With r²SCAN, we obtain for SrBiO3 in R3 (temperature: 900, doping: 19) a complexity factor at 900 K under 10¹⁹ cm⁻³ electron doping of 0.2, an n-type PF_best/PF_worst at 900 K and the optimal doping for the best axis of 1.1, a complexity factor at 900 K under 10¹⁹ cm⁻³ hole doping of 0.2 and a p-type power factor anisotropy at 900 K (best-axis peak over worst-axis value at the same doping) of 2.3.